Relaxed structures from a DFT study of these cases:
- interstitial N in Ni5Al3 (Cmmm)
- off-center N on Al's site in Ni5Al3 (Cmmm)
- the rearranged defect that began as N on Al's site in Ni5Al3 (Cmmm)
- interstitial N next to a vacancy of Ni in Ni5Al3 (Cmmm)
- off-center N on Ni's site in Ni5Al3 (Cmmm)

They can include metastable forms and reference structures, such as a clean host or a free molecule. Learned potentials proposed many of the starting structures, and made any amorphous part.

A periodic cell (Al72NNi120), relaxed in r2SCAN:
193
Lattice="0 -7.413 -11.1975 0 -7.413 11.1975 -13.1223 -7.413 0" pbc="T T T"
Ni -11.343 -14.862 -9.312
Al -9.842 -12.784 -9.271
Ni -8.003 -11.098 -9.321
Ni -5.088 -11.103 -9.317
Al -3.28 -9.479 -9.327
Ni -1.821 -7.423 -9.321
Al -9.842 -14.841 -7.473
Ni -11.49 -12.977 -7.475
Ni -8.193 -12.977 -7.475
Ni -9.842 -11.117 -7.48
Al -6.556 -11.113 -7.457
Ni -3.281 -11.119 -7.463
Ni -4.919 -9.261 -7.462
Ni -1.644 -9.272 -7.461
Al -3.281 -7.413 -7.461
Ni -0.01 -7.424 -7.456
Ni -11.31 -14.822 -5.609
Ni -8.373 -14.822 -5.609
Al -6.56 -13.186 -5.6
Al -9.842 -12.759 -5.609
Al -3.281 -12.76 -5.599
Ni -11.652 -11.124 -5.605
Ni -8.031 -11.124 -5.605
Ni -5.088 -11.12 -5.597
Ni -1.473 -11.12 -5.601
Al -9.842 -9.482 -5.602
Al -3.281 -9.479 -5.599
Al -6.56 -9.055 -5.601
Al -0.001 -9.055 -5.596
Ni -4.749 -7.413 -5.601
Ni -1.812 -7.413 -5.597
Al -0.001 -5.773 -5.6
Ni -11.483 -16.67 -3.739
Ni -8.201 -16.67 -3.739
Al -9.842 -14.82 -3.741
Ni -6.561 -14.821 -3.736
Ni -11.479 -12.97 -3.737
Ni -8.204 -12.97 -3.737
Ni -4.914 -12.972 -3.732
Ni -1.649 -12.971 -3.744
Ni -9.842 -11.119 -3.735
Al -6.558 -11.125 -3.736
Ni -3.28 -11.119 -3.735
Al -0.005 -11.113 -3.741
Ni -11.49 -9.28 -3.745
Ni -8.193 -9.28 -3.745
Ni -4.917 -9.272 -3.737
Ni -1.642 -9.261 -3.736
Ni -6.551 -7.424 -3.741
Al -3.28 -7.413 -3.736
Ni 0 -7.408 -3.736
Ni -4.912 -5.558 -3.744
Ni -1.647 -5.559 -3.732
Al -0.003 -3.712 -3.736
Ni -11.68 -18.511 -1.876
Al -9.842 -16.876 -1.876
Al -6.557 -16.448 -1.87
Ni -11.308 -14.815 -1.872
Ni -8.376 -14.815 -1.872
Ni -4.74 -14.817 -1.865
Al -6.56 -13.186 -1.87
Al -0.035 -13.191 -1.906
Al -9.842 -12.754 -1.867
Al -3.266 -12.76 -1.861
Ni -11.656 -11.119 -1.867
Ni -8.027 -11.119 -1.867
Ni -5.085 -11.129 -1.868
Ni -1.473 -11.103 -1.88
Al -9.842 -9.482 -1.868
Al -3.281 -9.479 -1.871
Al -6.545 -9.071 -1.869
Al -0.004 -9.035 -1.87
Ni -8.34 -7.449 -1.886
Ni -4.74 -7.423 -1.876
Ni -1.821 -7.404 -1.865
Al -6.526 -5.778 -1.906
Al -0.001 -5.773 -1.87
Al -3.295 -5.347 -1.861
Ni -1.476 -3.716 -1.868
Al -0.016 -1.658 -1.869
Ni -11.722 -20.365 0
N -9.842 -20.323 0
Ni -9.842 -18.476 0
Al -6.516 -18.472 0
Ni -4.896 -16.654 0
Ni -11.473 -16.649 0
Ni -8.21 -16.649 0
Al -9.842 -14.807 0
Ni -6.559 -14.823 0
Al -3.261 -14.808 0
Ni -11.488 -12.968 0
Ni -8.195 -12.968 0
Ni -4.925 -12.971 0
Ni -1.592 -12.971 0
Ni -9.842 -11.121 0
Al -6.557 -11.121 0
Ni -3.262 -11.132 0
Al -0.045 -11.059 0
Ni -11.486 -9.271 0
Ni -8.197 -9.271 0
Ni -4.895 -9.289 0
Ni -1.665 -9.241 0
Ni -6.517 -7.46 0
Al -9.842 -7.436 0
Al -3.3 -7.395 0
Ni -0.002 -7.41 0
Ni -4.969 -5.558 0
Ni -1.636 -5.558 0
Ni -7.961 -5.539 0
Ni -3.3 -3.719 0
Al -0.005 -3.708 0
Ni -1.666 -1.876 0
Ni -0.044 -0.047 0
Ni -11.68 -18.511 1.876
Al -9.842 -16.876 1.876
Al -6.557 -16.448 1.87
Ni -11.308 -14.815 1.872
Ni -8.376 -14.815 1.872
Ni -4.74 -14.817 1.865
Al -6.56 -13.186 1.87
Al -0.035 -13.191 1.906
Al -9.842 -12.754 1.867
Al -3.266 -12.76 1.861
Ni -11.656 -11.119 1.867
Ni -8.027 -11.119 1.867
Ni -5.085 -11.129 1.868
Ni -1.473 -11.103 1.88
Al -9.842 -9.482 1.868
Al -3.281 -9.479 1.871
Al -6.545 -9.071 1.869
Al -0.004 -9.035 1.87
Ni -8.34 -7.449 1.886
Ni -4.74 -7.423 1.876
Ni -1.821 -7.404 1.865
Al -6.526 -5.778 1.906
Al -0.001 -5.773 1.87
Al -3.295 -5.347 1.861
Ni -1.476 -3.716 1.868
Al -0.016 -1.658 1.869
Ni -11.483 -16.67 3.739
Ni -8.201 -16.67 3.739
Al -9.842 -14.82 3.741
Ni -6.561 -14.821 3.736
Ni -11.479 -12.97 3.737
Ni -8.204 -12.97 3.737
Ni -4.914 -12.972 3.732
Ni -1.649 -12.971 3.744
Ni -9.842 -11.119 3.735
Al -6.558 -11.125 3.736
Ni -3.28 -11.119 3.735
Al -0.005 -11.113 3.741
Ni -11.49 -9.28 3.745
Ni -8.193 -9.28 3.745
Ni -4.917 -9.272 3.737
Ni -1.642 -9.261 3.736
Ni -6.551 -7.424 3.741
Al -3.28 -7.413 3.736
Ni 0 -7.408 3.736
Ni -4.912 -5.558 3.744
Ni -1.647 -5.559 3.732
Al -0.003 -3.712 3.736
Ni -11.31 -14.822 5.609
Ni -8.373 -14.822 5.609
Al -6.56 -13.186 5.6
Al -9.842 -12.759 5.609
Al -3.281 -12.76 5.599
Ni -11.652 -11.124 5.605
Ni -8.031 -11.124 5.605
Ni -5.088 -11.12 5.597
Ni -1.473 -11.12 5.601
Al -9.842 -9.482 5.602
Al -3.281 -9.479 5.599
Al -6.56 -9.055 5.601
Al -0.001 -9.055 5.596
Ni -4.749 -7.413 5.601
Ni -1.812 -7.413 5.597
Al -0.001 -5.773 5.6
Al -9.842 -14.841 7.473
Ni -11.49 -12.977 7.475
Ni -8.193 -12.977 7.475
Ni -9.842 -11.117 7.48
Al -6.556 -11.113 7.457
Ni -3.281 -11.119 7.463
Ni -4.919 -9.261 7.462
Ni -1.644 -9.272 7.461
Al -3.281 -7.413 7.461
Ni -0.01 -7.424 7.456
Ni -11.343 -14.862 9.312
Al -9.842 -12.784 9.271
Ni -8.003 -11.098 9.321
Ni -5.088 -11.103 9.317
Al -3.28 -9.479 9.327
Ni -1.821 -7.423 9.321

A periodic cell (Al72NNi120), relaxed in r2SCAN:
193
Lattice="0 -7.413 -11.1975 0 -7.413 11.1975 -13.1223 -7.413 0" pbc="T T T"
Ni -11.213 -14.826 -9.331
Al -9.835 -12.739 -9.331
Ni -8.02 -11.113 -9.331
Ni -5.102 -11.126 -9.331
Al -3.287 -9.5 -9.331
Ni -1.909 -7.413 -9.331
N 0 -7.413 -9.331
Ni -8.205 -12.966 -7.459
Ni -9.831 -11.106 -7.46
Al -6.561 -11.12 -7.464
Ni -3.291 -11.133 -7.46
Ni -4.918 -9.273 -7.459
Al -9.827 -14.826 -7.431
Ni -11.462 -12.948 -7.443
Ni -1.661 -9.291 -7.443
Al -3.295 -7.413 -7.431
Ni 0 -7.413 -7.418
Ni -11.315 -14.826 -5.578
Ni -8.362 -14.826 -5.585
Al -6.563 -13.183 -5.598
Al -9.837 -12.757 -5.589
Al -3.287 -12.764 -5.597
Ni -11.647 -11.108 -5.589
Ni -8.027 -11.117 -5.597
Ni -5.096 -11.122 -5.597
Ni -1.475 -11.131 -5.589
Al -9.835 -9.475 -5.597
Al -3.285 -9.482 -5.589
Al -6.559 -9.056 -5.598
Al 0 -9.062 -5.59
Ni -4.761 -7.413 -5.585
Ni -1.808 -7.413 -5.578
Al 0 -5.764 -5.59
Ni -11.481 -16.679 -3.73
Ni -8.197 -16.679 -3.73
Al -9.837 -14.826 -3.728
Ni -6.561 -14.826 -3.732
Ni -11.481 -12.973 -3.73
Ni -8.197 -12.973 -3.73
Ni -4.925 -12.973 -3.735
Ni -1.642 -12.973 -3.735
Ni -9.837 -11.12 -3.732
Al -6.561 -11.12 -3.732
Ni -3.286 -11.12 -3.732
Al 0 -11.12 -3.732
Ni -11.481 -9.266 -3.735
Ni -8.197 -9.266 -3.735
Ni -4.925 -9.266 -3.73
Ni -1.642 -9.266 -3.73
Ni -6.561 -7.413 -3.732
Al -3.285 -7.413 -3.728
Ni 0 -7.413 -3.722
Ni -4.925 -5.56 -3.73
Ni -1.642 -5.56 -3.73
Al 0 -3.707 -3.732
Ni -11.647 -18.521 -1.876
Al -9.835 -16.888 -1.868
Al -6.559 -16.469 -1.867
Ni -11.307 -14.826 -1.863
Ni -8.363 -14.826 -1.865
Ni -4.761 -14.826 -1.88
Al -6.559 -13.183 -1.867
Al 0 -13.177 -1.875
Al -9.835 -12.764 -1.868
Al -3.285 -12.757 -1.876
Ni -11.647 -11.131 -1.876
Ni -8.027 -11.122 -1.868
Ni -5.096 -11.117 -1.868
Ni -1.475 -11.108 -1.876
Al -9.837 -9.482 -1.876
Al -3.287 -9.475 -1.868
Al -6.563 -9.056 -1.867
Al 0 -9.049 -1.868
Ni -8.362 -7.413 -1.88
Ni -4.759 -7.413 -1.865
Ni -1.815 -7.413 -1.863
Al -6.563 -5.77 -1.867
Al 0 -5.777 -1.868
Al -3.287 -5.351 -1.868
Ni -1.475 -3.718 -1.876
Al 0 -1.649 -1.875
Ni -11.462 -20.361 -0.022
Ni -9.831 -18.519 -0.005
Ni -11.475 -16.673 -0.001
Ni -8.19 -16.674 0
Ni -4.918 -16.686 -0.006
Al -9.833 -14.826 -0.001
Ni -6.545 -14.826 0
Al -3.295 -14.826 -0.034
Ni -11.475 -12.979 -0.001
Ni -8.19 -12.978 0
Ni -4.918 -12.966 -0.006
Ni -1.661 -12.948 -0.022
Ni -9.831 -11.133 -0.005
Al -6.561 -11.12 -0.001
Ni -3.291 -11.106 -0.005
Al 0 -11.097 -0.019
Ni -11.462 -9.291 -0.022
Ni -8.205 -9.273 -0.006
Ni -4.932 -9.261 0
Ni -1.647 -9.26 -0.001
Al -9.827 -7.413 -0.034
Ni -6.577 -7.413 0
Al -3.29 -7.413 -0.001
Ni 0 -7.413 -0.002
Ni -8.205 -5.553 -0.006
Ni -4.932 -5.565 0
Ni -1.647 -5.566 -0.001
Al -6.561 -3.707 -0.001
Ni -3.291 -3.72 -0.005
Al 0 -3.729 -0.019
Ni -1.661 -1.878 -0.022
Ni -11.641 -18.501 1.866
Al -9.826 -16.885 1.866
Al -6.543 -16.457 1.866
Ni -11.3 -14.826 1.866
Ni -8.364 -14.826 1.866
Ni -4.707 -14.826 1.866
Al -6.543 -13.196 1.866
Al 0 -12.983 1.866
Al -9.826 -12.767 1.866
Al -3.287 -12.739 1.866
Ni -11.641 -11.151 1.866
Ni -8.02 -11.126 1.866
Ni -5.102 -11.113 1.866
Ni -1.481 -11.088 1.866
Al -9.835 -9.5 1.866
Al -3.296 -9.472 1.866
Al -6.579 -9.044 1.866
Al 0 -9.038 1.866
Ni -8.416 -7.413 1.866
Ni -4.759 -7.413 1.866
Ni -1.822 -7.413 1.866
Al -6.579 -5.782 1.866
Al 0 -5.788 1.866
Al -3.296 -5.354 1.866
Ni -1.481 -3.738 1.866
Al 0 -1.843 1.866
Ni -11.475 -16.673 3.734
Ni -8.19 -16.674 3.732
Al -9.833 -14.826 3.734
Ni -6.545 -14.826 3.732
Ni -11.475 -12.979 3.734
Ni -8.19 -12.978 3.732
Ni -4.918 -12.966 3.739
Ni -9.831 -11.133 3.737
Al -6.561 -11.12 3.734
Ni -3.291 -11.106 3.737
Ni -8.205 -9.273 3.739
Ni -4.932 -9.261 3.732
Ni -1.647 -9.26 3.734
Ni -6.577 -7.413 3.732
Al -3.29 -7.413 3.734
Ni 0 -7.413 3.735
Ni -4.932 -5.565 3.732
Ni -1.647 -5.566 3.734
Ni -1.661 -12.948 3.755
Al 0 -11.097 3.751
Ni -11.462 -9.291 3.755
Al 0 -3.729 3.751
Ni -11.307 -14.826 5.596
Ni -8.363 -14.826 5.598
Al -6.559 -13.183 5.6
Al -9.835 -12.764 5.6
Al -3.285 -12.757 5.609
Ni -11.647 -11.131 5.609
Ni -8.027 -11.122 5.6
Ni -5.096 -11.117 5.6
Ni -1.475 -11.108 5.609
Al -9.837 -9.482 5.609
Al -3.287 -9.475 5.6
Al -6.563 -9.056 5.6
Al 0 -9.049 5.6
Ni -4.759 -7.413 5.598
Ni -1.815 -7.413 5.596
Al 0 -5.777 5.6
Al -9.837 -14.826 7.46
Ni -11.481 -12.973 7.463
Ni -8.197 -12.973 7.463
Ni -9.837 -11.12 7.465
Al -6.561 -11.12 7.465
Ni -3.286 -11.12 7.465
Ni -4.925 -9.266 7.463
Ni -1.642 -9.266 7.463
Al -3.285 -7.413 7.46
Ni 0 -7.413 7.454
Ni -11.315 -14.826 9.31
Al -9.837 -12.757 9.321
Ni -8.027 -11.117 9.33
Ni -5.096 -11.122 9.33
Al -3.285 -9.482 9.321
Ni -1.808 -7.413 9.31
Ni 0 -7.413 11.151

A periodic cell (Al72NNi120), relaxed in r2SCAN:
193
Lattice="0 -7.413 -11.1975 0 -7.413 11.1975 -13.1223 -7.413 0" pbc="T T T"
Ni -11.309 -14.898 -9.331
N -11.482 -12.973 -9.331
Al -9.633 -12.744 -9.331
Ni -7.983 -11.072 -9.331
Ni -5.111 -11.12 -9.331
Al -3.297 -9.498 -9.331
Ni -1.859 -7.46 -9.331
Ni -3.291 -11.125 -7.462
Ni -4.921 -9.266 -7.457
Ni -1.652 -9.28 -7.461
Al -9.803 -14.854 -7.449
Ni -11.482 -12.973 -7.41
Ni -8.18 -12.975 -7.438
Ni -9.815 -11.101 -7.449
Al -6.557 -11.113 -7.45
Al -3.285 -7.419 -7.45
Ni -0.026 -7.432 -7.449
Ni -11.309 -14.828 -5.595
Ni -8.36 -14.831 -5.584
Al -6.554 -13.186 -5.589
Al -9.835 -12.759 -5.593
Al -3.283 -12.761 -5.598
Ni -11.655 -11.117 -5.595
Ni -8.024 -11.114 -5.585
Ni -5.089 -11.119 -5.592
Ni -1.473 -11.122 -5.598
Al -9.842 -9.475 -5.595
Al -3.282 -9.481 -5.593
Al -6.56 -9.052 -5.593
Al 0.001 -9.058 -5.595
Ni -4.753 -7.414 -5.592
Ni -1.817 -7.418 -5.585
Al -0.007 -5.773 -5.593
Ni -11.482 -16.679 -3.732
Ni -8.201 -16.679 -3.733
Al -9.842 -14.827 -3.731
Ni -6.559 -14.827 -3.731
Ni -11.482 -12.973 -3.729
Ni -8.2 -12.974 -3.73
Ni -4.921 -12.973 -3.732
Ni -1.642 -12.972 -3.735
Ni -9.841 -11.119 -3.732
Al -6.559 -11.119 -3.728
Ni -3.283 -11.119 -3.734
Al 0.001 -11.119 -3.734
Ni -11.482 -9.266 -3.732
Ni -8.201 -9.266 -3.732
Ni -4.921 -9.266 -3.731
Ni -1.641 -9.267 -3.732
Ni -6.559 -7.414 -3.734
Al -3.283 -7.413 -3.728
Ni -0.001 -7.413 -3.732
Ni -4.921 -5.56 -3.732
Ni -1.642 -5.559 -3.73
Al 0.001 -3.706 -3.731
Ni -11.655 -18.53 -1.87
Al -9.842 -16.888 -1.869
Al -6.56 -16.465 -1.872
Ni -11.311 -14.822 -1.867
Ni -8.369 -14.824 -1.867
Ni -4.753 -14.827 -1.873
Al -6.558 -13.185 -1.867
Al -0.007 -13.186 -1.872
Al -9.84 -12.76 -1.866
Al -3.288 -12.76 -1.876
Ni -11.653 -11.123 -1.867
Ni -8.027 -11.123 -1.865
Ni -5.091 -11.119 -1.867
Ni -1.481 -11.115 -1.881
Al -9.842 -9.484 -1.868
Al -3.284 -9.475 -1.869
Al -6.557 -9.058 -1.869
Al 0 -9.048 -1.868
Ni -8.36 -7.418 -1.881
Ni -4.75 -7.414 -1.867
Ni -1.815 -7.41 -1.865
Al -6.554 -5.773 -1.876
Al -0.002 -5.773 -1.866
Al -3.283 -5.348 -1.867
Ni -1.473 -3.709 -1.867
Al 0.001 -1.645 -1.869
Ni -11.482 -20.386 -0.055
Ni -9.815 -18.514 -0.016
Ni -11.478 -16.667 -0.003
Ni -8.19 -16.666 -0.004
Ni -4.921 -16.679 -0.008
Al -9.84 -14.823 -0.002
Ni -6.551 -14.821 -0.003
Al -3.285 -14.833 -0.015
Ni -11.482 -12.973 -0.001
Ni -8.198 -12.975 0
Ni -4.91 -12.972 -0.002
Ni -1.662 -12.97 -0.027
Ni -9.84 -11.124 -0.001
Al -6.552 -11.128 0
Ni -3.286 -11.112 -0.004
Al -0.038 -11.092 -0.016
Ni -11.486 -9.278 -0.003
Ni -8.187 -9.283 -0.003
Ni -4.921 -9.266 -0.002
Ni -1.655 -9.25 -0.003
Al -9.803 -7.441 -0.016
Ni -6.556 -7.421 -0.004
Al -3.289 -7.404 0
Ni -0.002 -7.409 -0.001
Ni -8.18 -5.562 -0.027
Ni -4.932 -5.561 -0.002
Ni -1.643 -5.557 0
Ni -3.291 -3.712 -0.003
Al -0.002 -3.709 -0.002
Ni -1.652 -1.867 -0.004
Ni -11.655 -18.46 1.866
Al -9.828 -16.883 1.866
Al -6.545 -16.447 1.866
Ni -11.307 -14.818 1.866
Ni -8.37 -14.823 1.866
Ni -4.73 -14.826 1.866
Al -6.552 -13.192 1.866
Al -0.208 -13.202 1.866
Al -9.84 -12.758 1.866
Al -3.279 -12.76 1.866
Ni -11.657 -11.127 1.866
Ni -8.021 -11.128 1.866
Ni -5.088 -11.123 1.866
Ni -1.483 -11.104 1.866
Al -9.833 -9.496 1.866
Al -3.29 -9.47 1.866
Al -6.552 -9.062 1.866
Al -0.009 -9.037 1.866
Ni -8.359 -7.428 1.866
Ni -4.753 -7.409 1.866
Ni -1.821 -7.404 1.866
Al -6.562 -5.773 1.866
Al -0.002 -5.775 1.866
Al -3.29 -5.341 1.866
Ni -1.471 -3.71 1.866
Al -0.013 -1.649 1.866
Ni -11.478 -16.667 3.736
Ni -8.19 -16.666 3.737
Al -9.84 -14.823 3.735
Ni -6.551 -14.821 3.736
Ni -11.482 -12.973 3.734
Ni -8.198 -12.975 3.732
Ni -4.91 -12.972 3.735
Ni -9.84 -11.124 3.733
Al -6.552 -11.128 3.733
Ni -3.286 -11.112 3.736
Al -0.038 -11.092 3.749
Ni -11.486 -9.278 3.736
Ni -8.187 -9.283 3.735
Ni -4.921 -9.266 3.734
Ni -1.655 -9.25 3.735
Ni -6.556 -7.421 3.736
Al -3.289 -7.404 3.733
Ni -0.002 -7.409 3.733
Ni -4.932 -5.561 3.735
Ni -1.643 -5.557 3.732
Al -0.002 -3.709 3.735
Ni -1.662 -12.97 3.76
Ni -11.311 -14.822 5.599
Ni -8.369 -14.824 5.6
Al -6.558 -13.185 5.6
Al -9.84 -12.76 5.599
Al -3.288 -12.76 5.608
Ni -11.653 -11.123 5.599
Ni -8.027 -11.123 5.597
Ni -5.091 -11.119 5.6
Ni -1.481 -11.115 5.614
Al -9.842 -9.484 5.601
Al -3.284 -9.475 5.601
Al -6.557 -9.058 5.601
Al 0 -9.048 5.601
Ni -4.75 -7.414 5.6
Ni -1.815 -7.41 5.597
Al -0.002 -5.773 5.599
Al -9.842 -14.827 7.463
Ni -11.482 -12.973 7.461
Ni -8.2 -12.974 7.463
Ni -9.841 -11.119 7.464
Al -6.559 -11.119 7.461
Ni -3.283 -11.119 7.466
Ni -4.921 -9.266 7.463
Ni -1.641 -9.267 7.464
Al -3.283 -7.413 7.461
Ni -0.001 -7.413 7.464
Ni -11.309 -14.828 9.328
Al -9.835 -12.759 9.325
Ni -8.024 -11.114 9.317
Ni -5.089 -11.119 9.324
Al -3.282 -9.481 9.326
Ni -1.817 -7.418 9.317
Al -6.557 -11.113 11.182
Ni -0.026 -7.432 11.181

A periodic cell (Al71NNi120), relaxed in r2SCAN:
192
Lattice="0 -7.413 -11.1975 0 -7.413 11.1975 -13.1223 -7.413 0" pbc="T T T"
Ni -11.269 -14.826 -9.372
Al -9.801 -12.761 -9.344
Ni -8.022 -11.107 -9.323
Ni -5.099 -11.124 -9.335
Al -3.287 -9.486 -9.326
Ni -1.835 -7.413 -9.314
Ni -13.116 -14.826 -7.471
Al -9.794 -14.826 -7.497
Ni -11.465 -12.985 -7.481
Ni -8.196 -12.965 -7.469
Ni -9.841 -11.12 -7.468
Al -6.557 -11.117 -7.464
Ni -3.285 -11.125 -7.463
Ni -4.921 -9.267 -7.461
Ni -1.654 -9.268 -7.45
Al -3.292 -7.413 -7.453
Al -13.111 -16.465 -5.604
Ni -11.293 -14.826 -5.624
Ni -8.373 -14.826 -5.6
Al -13.111 -13.187 -5.604
Al -6.563 -13.187 -5.601
Al -9.838 -12.761 -5.604
Al -3.285 -12.76 -5.606
Ni -11.646 -11.12 -5.599
Ni -8.029 -11.12 -5.599
Ni -5.094 -11.12 -5.599
Ni -1.467 -11.12 -5.599
Al -9.838 -9.478 -5.593
Al -3.285 -9.48 -5.592
Al -6.563 -9.052 -5.597
Ni -4.756 -7.413 -5.59
Ni -1.805 -7.413 -5.597
Al -13.113 -18.533 -3.736
Ni -11.477 -16.679 -3.738
Ni -8.202 -16.677 -3.734
Ni -13.114 -14.826 -3.736
Al -9.845 -14.826 -3.737
Ni -6.56 -14.826 -3.733
Ni -11.477 -12.973 -3.738
Ni -8.202 -12.975 -3.734
Ni -4.921 -12.972 -3.736
Ni -1.654 -12.971 -3.747
Al -13.113 -11.119 -3.736
Ni -9.841 -11.119 -3.73
Al -6.557 -11.122 -3.734
Ni -3.285 -11.114 -3.734
Ni -11.465 -9.254 -3.716
Ni -8.196 -9.274 -3.729
Ni -4.929 -9.262 -3.728
Ni -1.634 -9.266 -3.734
Ni -6.574 -7.413 -3.728
Al -3.275 -7.413 -3.732
Ni -4.929 -5.565 -3.728
Ni -1.634 -5.56 -3.734
Ni -11.649 -18.541 -1.863
Al -9.843 -16.894 -1.866
Al -13.115 -16.468 -1.867
Al -6.559 -16.463 -1.865
Ni -11.307 -14.826 -1.867
Ni -8.374 -14.826 -1.868
Ni -4.746 -14.826 -1.868
Al -13.115 -13.184 -1.867
Al -6.559 -13.189 -1.865
Al -0.042 -13.161 -1.903
Al -9.843 -12.758 -1.866
Al -3.287 -12.753 -1.871
Ni -11.649 -11.111 -1.863
Ni -8.022 -11.132 -1.874
Ni -5.099 -11.115 -1.862
Ni -1.47 -11.113 -1.872
Al -9.801 -9.478 -1.853
Al -3.282 -9.477 -1.867
Al -6.572 -9.044 -1.861
Ni -4.75 -7.413 -1.87
Ni -1.806 -7.413 -1.866
Al -6.572 -5.782 -1.861
Al -3.282 -5.349 -1.867
Ni -1.47 -3.713 -1.872
Al -0.042 -1.665 -1.903
Ni -8.389 -7.413 -1.767
Ni -11.464 -20.403 0
Ni -9.837 -18.547 0
Ni -11.478 -16.681 0
Ni -8.206 -16.681 0
Ni -4.921 -16.683 0
Ni -13.118 -14.826 0
Al -9.84 -14.826 0
Ni -6.563 -14.826 0
Al -3.286 -14.826 0
Ni -0.049 -14.826 0
Ni -11.478 -12.971 0
Ni -8.206 -12.971 0
Ni -4.921 -12.969 0
Ni -1.657 -12.967 0
Ni -9.837 -11.105 0
Al -6.574 -11.109 0
Ni -3.281 -11.115 0
Al -0.003 -11.125 0
Ni -8.197 -9.254 0
Ni -4.919 -9.265 0
Ni -1.637 -9.264 0
Ni -11.464 -9.249 0
N -11.337 -7.413 0
Ni -6.558 -7.413 0
Al -3.282 -7.413 0
Ni -8.197 -5.572 0
Ni -4.919 -5.561 0
Ni -1.637 -5.562 0
Al -6.574 -3.717 0
Ni -3.281 -3.711 0
Al -0.003 -3.701 0
Ni -1.657 -1.859 0
Ni -8.389 -7.413 1.767
Ni -11.649 -18.541 1.863
Al -9.843 -16.894 1.866
Al -13.115 -16.468 1.867
Al -6.559 -16.463 1.865
Ni -11.307 -14.826 1.867
Ni -8.374 -14.826 1.868
Ni -4.746 -14.826 1.868
Al -13.115 -13.184 1.867
Al -6.559 -13.189 1.865
Al -0.042 -13.161 1.903
Al -9.843 -12.758 1.866
Al -3.287 -12.753 1.871
Ni -11.649 -11.111 1.863
Ni -8.022 -11.132 1.874
Ni -5.099 -11.115 1.862
Ni -1.47 -11.113 1.872
Al -9.801 -9.478 1.853
Al -3.282 -9.477 1.867
Al -6.572 -9.044 1.861
Ni -4.75 -7.413 1.87
Ni -1.806 -7.413 1.866
Al -6.572 -5.782 1.861
Al -3.282 -5.349 1.867
Ni -1.47 -3.713 1.872
Al -0.042 -1.665 1.903
Al -13.113 -18.533 3.736
Ni -11.477 -16.679 3.738
Ni -8.202 -16.677 3.734
Ni -13.114 -14.826 3.736
Al -9.845 -14.826 3.737
Ni -6.56 -14.826 3.733
Ni -11.477 -12.973 3.738
Ni -8.202 -12.975 3.734
Ni -4.921 -12.972 3.736
Ni -1.654 -12.971 3.747
Al -13.113 -11.119 3.736
Ni -9.841 -11.119 3.73
Al -6.557 -11.122 3.734
Ni -3.285 -11.114 3.734
Ni -11.465 -9.254 3.716
Ni -8.196 -9.274 3.729
Ni -4.929 -9.262 3.728
Ni -1.634 -9.266 3.734
Ni -6.574 -7.413 3.728
Al -3.275 -7.413 3.732
Ni -4.929 -5.565 3.728
Ni -1.634 -5.56 3.734
Al -13.111 -16.465 5.604
Ni -11.293 -14.826 5.624
Ni -8.373 -14.826 5.6
Al -13.111 -13.187 5.604
Al -6.563 -13.187 5.601
Al -9.838 -12.761 5.604
Al -3.285 -12.76 5.606
Ni -11.646 -11.12 5.599
Ni -8.029 -11.12 5.599
Ni -5.094 -11.12 5.599
Ni -1.467 -11.12 5.599
Al -9.838 -9.478 5.593
Al -3.285 -9.48 5.592
Al -6.563 -9.052 5.597
Ni -4.756 -7.413 5.59
Ni -1.805 -7.413 5.597
Ni -13.116 -14.826 7.471
Al -9.794 -14.826 7.497
Ni -11.465 -12.985 7.481
Ni -8.196 -12.965 7.469
Ni -9.841 -11.12 7.468
Al -6.557 -11.117 7.464
Ni -3.285 -11.125 7.463
Ni -4.921 -9.267 7.461
Ni -1.654 -9.268 7.45
Al -3.292 -7.413 7.453
Al -9.801 -12.761 9.344
Ni -8.022 -11.107 9.323
Ni -5.099 -11.124 9.335
Al -3.287 -9.486 9.326
Ni -1.835 -7.413 9.314
Ni -11.269 -14.826 9.372
